Simulation summary

AlGaZn2 (space group P4/mmm, tetragonal) was studied in r2SCAN meta-GGA, where its theoretical density equals 6.10 g/cm3, its E_compound − E_competing phases equals 72 meV/atom, its atomization energy per atom equals 2.27 eV atom⁻¹ and its total density of states (TDOS) at E_F equals 0.29 per eV per atom. Within r²SCAN+rVV10, InNbRu2 (space group Fm-3m, cubic) is found to have a theoretical density of 10.77 g/cm3, an atomization energy per atom of 6.08 eV atom⁻¹ and a total density of states (TDOS) at E_F of 0.044 per eV per atom.